Simulation summary

Task: estimate the DD-r2SCAN result for a zirconium-site vacancy in zircon (ZrSiO$_{4}$) (charge-state-specific ground-state geometry) (remark: not checked against measurements).
Answer: lowest principal value of the elastic dipole (positive if it expands the crystal) (charge -2, Fermi level at the valence band top) 1.7 eV, middle principal value of the elastic dipole (positive if it expands the crystal) (charge -2, Fermi level at the valence band top) 14.8 eV and highest principal value of the elastic dipole (positive if it expands the crystal) (charge -2, Fermi level at the valence band top) 16.1 eV